kyawthuite (SbBiO₄) [C2/c] by r2SCAN => calculated Eg 2.94 eV
Hf3ZrTi2Au3Cu3 [Cmm2], +1.2% uniaxial strain along [001] by PBEsol => average volume per atom 16.9 Å³ per atom
Ca₂AsH [P3̄m1] by PBEsol => calculated lowest direct bandgap 0.767 eV
BiCdSrF [P4/nmm], +1% uniaxial strain along [110] by PET-OMat-S (machine-learned potential) => wavenumber of the lowest-lying optical phonon at the Brillouin zone centre (negative if imaginary) 41.83 cm⁻¹
KSnFI2 [P21/m] by r2SCAN+D3(BJ) => formation energy -1.75 eV atom⁻¹
Al₃GaN₃As [Pm], -0.8% uniaxial strain along [100] by MS-PBEl => average volume per atom 13.3 Å³ per atom
ZnMgLi₂N₂ [R3m] by PBEsol+U => CBM effective mass 0.19 mₑ
Sr2Au [Pnnm] by MS-PBEl => average volume per atom 43.0 Å³ per atom
ZrSSe [P21/m], +1.5% biaxial strain in the (100) plane, other dimensions held by PET-OMAD-S+D3(BJ) (machine-learned potential) => wavenumber of the lowest-lying optical phonon at the Brillouin zone centre (negative if imaginary) 82.57 cm⁻¹
Cu2Al3 [P-3m1], +2% uniaxial strain along [11-20], other dimensions held by PET-MAD-S 1.6 (machine-learned potential) => ΔE vs. the undeformed cell 3.415 meV per atom, applied uniaxial stress (σ > 0 for tension) 3.661 GPa
ScLiO₂ [I4̄2d] by r2SCAN => wavenumber of the lowest-lying optical phonon at the Brillouin zone centre (negative if imaginary) 210.9 cm⁻¹, average ε∞ 3.348, directionally averaged long-wavelength refractive index 1.830, signed birefringence (nε − nω) 0.084
Rb2HgSe [Fm-3m] by evGW0+BSE => binding energy E_bind of the lowest momentum-direct exciton 0.351 eV, EX (lowest bright state) 2.849 eV, refractive index n at 589 nm with electron-hole interaction 2.900
ScYN2 [P4mm] by SCAN (remark: doubtful) => CBM effective mass 0.23 mₑ
Tl₂TeS₄ [I4/m] by PET-OMAD-S (machine-learned potential) => C11 31.20 GPa, C12 -8.12 GPa, C13 -6.41 GPa, C33 34.30 GPa, C44 -88.40 GPa, maximum zone-centre phonon frequency ω_max of the modelled cell 317.2 cm⁻¹
Mg₆Ca₃Sr₂Ba [C2/m] by TM => average volume per atom 33.5 Å³ per atom
Ti₃Hf₂N₄ [P3̄m1] by PBEsol => bulk modulus B 241 GPa